formula & system & theory & remark & result \\
\hline
In-doped MgZnO$_{2}$ (Pmc2₁) with 3.12% of the Mg sites replaced by In (6.6×10²⁰ cm⁻³) & chemically ordered alloy, periodic neutral impurities, r2SCAN lattice of the undoped host, spin-orbit coupling neglected & TASK on r2SCAN geometries & the same calculation in HSE06 missed its lab check & Fermi energy measured from the top of the valence band 4.086 eV; increase in the optical gap ΔE$_{g}$,opt 0.313 eV \\
4H-SiC & Mg$_{\mathrm{Si}}$-Cl$_{\mathrm{C}}$ pair, ground-state structure at each charge state q & r2SCAN & its two charges lie on unlike sites or axes; not checked against measurements & (+1/0) defect level above the top of the valence band 1.89 eV; linear pressure coefficient of ε(+1/0) − E$_{VBM}$ 8 meV/GPa; d[E$_{C}$ − ε(+1/0)]/dP -6 meV/GPa \\